{"formula": "hydroxylated hexagonal La2O3(0001) surface at a coverage of 10.0 OH nm⁻²", "case": "Cl atom (in Cl4Ta; bonded to Ta; one of 4 alike) of the adsorbed product of the step O-H* + TaCl5 → O-TaCl4* + HCl, adsorbed at a surface density of 0.83 × 10¹⁴ per cm²", "xc": "r2SCAN ΔSCF on r2SCAN+rVV10 geometries", "remark": "not checked against measurements; one of several forms of this termination; the surface is metastable, as it has a lower form; the product may have lower forms", "Cl 2p3/2 CLS, initial-state component, relative to Cl bonded to Ta in TaCl5(g), 5-atom mean [eV]": -1.46}